{"compound": "KCd2Ge2As3", "space_group": "R-3m, no. 166", "method": "r²SCAN", "D(E) averaged from about 0.2 eV below to about 0.2 eV above EF [states/eV per atom]": 0.249}
{"compound": "HfCuSi2", "space_group": "P4/nmm, no. 129", "method": "MS2", "D(E) averaged from about 0.2 eV below to about 0.2 eV above EF [states/eV per atom]": 0.367}
{"compound": "Ti2C", "space_group": "P-3m1, no. 164", "method": "HSE06", "D(E) averaged from about 0.2 eV below to about 0.2 eV above EF [states/eV per atom]": 0.429, "mean Fermi velocity ⟨vF⟩ [10⁵ m/s]": 3.923, "Voigt–Reuss–Hill shear modulus [GPa]": 75.26, "Young's modulus (Voigt–Reuss–Hill average) [GPa]": 194.2, "C11 [GPa]": 391.8, "C12 [GPa]": 72.60}
{"compound": "NbCoNiAl", "space_group": "F-43m", "method": "SOGGA11", "D(E) averaged from about 0.2 eV below to about 0.2 eV above EF [states/eV per atom]": 1.083, "mean Fermi velocity ⟨vF⟩ [10⁵ m/s]": 2.013, "spin polarization near the Fermi level [%]": -23.89, "maximum spin magnetic moment on a single atom [μB]": 0.493, "magneto-crystalline anisotropy energy per atom (positive values indicate an easy axis) [meV atom⁻¹]": 0.000, "magnetocrystalline anisotropy energy per unit volume (positive values favor an easy axis) [MJ/m³]": 0.000}
{"compound": "Sr2Pt", "space_group": "R-3m, no. 166", "method": "PBEsol", "D(E) averaged from about 0.2 eV below to about 0.2 eV above EF [states/eV per atom]": 0.393, "mean Fermi velocity ⟨vF⟩ [10⁵ m/s]": 4.700}
{"compound": "Co2Pt2Ni3", "space_group": "R-3m, no. 166", "system": "ε_[1-100] = -2.4%, uniaxial", "method": "PBEsol", "D(E) averaged from about 0.2 eV below to about 0.2 eV above EF [states/eV per atom]": 1.259, "spin polarization near the Fermi level [%]": -72.65, "maximum spin magnetic moment on a single atom [μB]": 1.810, "strain energy per atom [meV atom⁻¹]": 7.632, "uniaxial stress (tension positive) [GPa]": -8.594}
{"compound": "K2TiN2", "space_group": "P-3m1", "system": "+2.4% biaxial strain in the (0001) plane", "method": "HSE06", "D(E) averaged from about 0.2 eV below to about 0.2 eV above EF [states/eV per atom]": 0.375, "strain energy per atom [meV atom⁻¹]": 12.40, "average in-plane stress (σxx + σyy)/2 (tensile > 0) [GPa]": 4.263}
{"compound": "RuAu4Cu3", "space_group": "Pmmm, no. 47", "method": "HSE06", "D(E) averaged from about 0.2 eV below to about 0.2 eV above EF [states/eV per atom]": 0.262}
{"compound": "Co6BGa2", "space_group": "P-62m", "system": "spins ferromagnetic", "method": "AM05", "D(E) averaged from about 0.2 eV below to about 0.2 eV above EF [states/eV per atom]": 1.332, "spin polarization near the Fermi level [%]": -59.30, "maximum spin magnetic moment on a single atom [μB]": 1.067}
{"compound": "MgLuPd4In2", "space_group": "R-3m", "system": "-0.75% uniaxial strain along [0001]", "method": "AM05", "D(E) averaged from about 0.2 eV below to about 0.2 eV above EF [states/eV per atom]": 0.363}
{"compound": "Ti2W3Ni", "space_group": "C2", "system": "at 8 GPa", "method": "v2-sregTM", "D(E) averaged from about 0.2 eV below to about 0.2 eV above EF [states/eV per atom]": 0.901}
{"compound": "LaLi5", "space_group": "F-43m, no. 216", "method": "optB86b-vdW", "remark": "doubtful: the average over energy may be far from the value at the Fermi level itself, and can even change the other way", "D(E) averaged from about 0.2 eV below to about 0.2 eV above EF [states/eV per atom]": 0.660}